First-principles data

HSE gives Ni1 Si1 Ta1 (F-43m) (+1% biaxial strain in the (001) plane) a density of states within about 0.2 eV of the Fermi energy of 0.499 states/eV per atom, an average vF of 5.188 10⁵ m/s, an E_strained − E_unstrained of 2.383 meV atom⁻¹ and an average of the two in-plane principal stresses (tension taken as positive) of 2.751 GPa.
r²SCAN gives Se2 Sn1 Sr1 (R-3m) (remark: without LO-TO splitting) a highest Γ-point phonon frequency of 150 cm-1.
r²SCAN predicts that S3 Te1 V1 W1 (P3m1) has a magnetic moment per atom of 0.18 μB per atom.
HSEsol predicts that C1 N2 Ti1 W2 (Cm) has a V/N of 9.7 A^3/atom.